L21 YAu2In, (110) slab, 9.7 Å thick film / HSE / electronic DOS in a window of about ±0.2 eV centered on the Fermi energy: 0.442 states/eV per atom
Y3IrRhPtZn3 [P3], neutral Y vacancy, 27-atom cell / MS1 / electronic DOS in a window of about ±0.4 eV centered on the Fermi energy: 0.455 states/eV per atom
TiNi2Si2 [I4/mmm], neutral antisite titanium on the silicon sublattice, supercell size: 25 atoms / r2SCAN+rVV10 / electronic DOS in a window of about ±0.4 eV centered on the Fermi energy: 0.651 states/eV per atom
Ag6Au2Al [Immm] / PET-OMAD-S (machine-learned potential) / average volume per atom: 16 Å3/atom
Ca2Pd2Ga [C2/c], (010) slab, 8.5 Å thick film / GGA-PBEsol / E_surf: 1.1 J m-2
ScRh3B4 [P63/m], magnesium dopant on a scandium site, sublattice concentration 1/4 / MS0 / electronic DOS in a window of about ±0.4 eV centered on the Fermi energy: 0.207 states/eV per atom
AmI2 [P21/c], (001) slab, 11.4 Å thick film / HSE / CBM depth below vacuum: 2.2 eV
FeCoTe4 [P2/m], isolated sheet, 1 ML / rVV10 / heat of formation: 0.1 eV/atom